formula	case	functional	remark	result
amorphous SiO₂ surface with OH at an areal density of 4.1 nm⁻²	Sn atom (in a molecule with no bond to the surface; bonded to 4 N) of intact adsorbed Sn(NMe2)4, θ = 0.69 nm⁻²	r2SCAN ΔSCF on r2SCAN+rVV10 geometries	its lab check passed, but had no case like this; one small patch, and a learned potential made the glass; the surface is metastable, as it has a lower form; its calibration, in a metal, may not carry over; at best metastable, as a reacted form is lower	E_B(Sn 3d5/2) (adsorbate-free surface E_vac = 0, calibrated to one experimental line) 492.40 eV
(0001) face of ruthenium with 25% of its hcp hollows filled by oxygen in a 2×2 superstructure	Sn atom (bonded to O of the surface) of reacted SnCl4 (split into Cl3Sn (on O and Ru) and Cl (on Ru)), θ = 0.99 nm⁻²	PBEsol ΔSCF on r2SCAN+rVV10 geometries	its lab check passed, but had no case like this; its calibration, in a metal, may not carry over; other products may be lower	Fermi-referenced Sn 3d5/2 XPS binding energy calibrated to a single measured peak 486.42 eV
bare rutile SnO2(110)	surface Sn atom (bonded to 5 O; 1.6 Å below the surface's top heavy atom; one of 6 alike)	r2SCAN ΔSCF on r2SCAN+rVV10 geometries	its lab check passed, but had no case like this; its calibration, in a metal, may not carry over; less sure, as electrons probably drifted into a level that the hole pulls down	Sn 3d5/2 core ionization energy (vacuum-level reference, calibrated using one measured peak) 493.82 eV
β-Si₃N₄ (0001) with surface densities of 6.0 nm⁻² for NH₂ and 6.0 nm⁻² for NH	Sn atom (in C6H18N3Sn; bonded to 3 N, and to N of the surface) of the adsorbed product of the step N-H* + Sn(NMe2)4 → N-Sn(NMe2)3* + HNMe2, θ = 0.67 nm⁻²	r2SCAN ΔSCF on r2SCAN+rVV10 geometries	its lab check passed, but had no case like this; its calibration, in a metal, may not carry over; the product may have lower forms	E_B(Sn 3d5/2) (adsorbate-free surface E_vac = 0, calibrated to one experimental line) 490.61 eV
gaseous tetrakis(ethylmethylamido)tin (Sn(NEtMe)4)	Sn atom (bonded to 4 N), isolated molecule	PBEsol ΔSCF on r2SCAN+rVV10 geometries	its calibration, in a metal, may not carry over	Sn 3d5/2 core ionization energy (vacuum-level reference, calibrated using one measured peak) 491.24 eV
hydrogen-passivated Si(100)-2×1 surface with a single H on every dimer atom	Sn atom (in C6H18N3Sn; bonded to 3 N, and to Si of the surface) of reacted Sn(NMe2)4 (split into C6H18N3Sn (on Si) and C2H6N (on Si)), θ = 0.85 nm⁻²	HSE06 ΔSCF on r2SCAN+rVV10 geometries	its lab check passed, but had no case like this; its calibration, in a metal, may not carry over; other products may be lower	E_B(Sn 3d5/2) (adsorbate-free surface E_vac = 0, calibrated to one experimental line) 490.45 eV
clean RuAl(110) slab	Sn atom (bonded to 4 N, and to 2 Al and 2 Ru of the surface) of intact adsorbed Sn(NMe2)4, θ = 1.00 nm⁻²	r2SCAN ΔSCF on r2SCAN+rVV10 geometries	its lab check passed, but had no case like this; partly dissociated, with a bond stretched by over 18%; its calibration, in a metal, may not carry over; at best metastable, as a reacted form is lower	Fermi-referenced Sn 3d5/2 XPS binding energy calibrated to a single measured peak 485.62 eV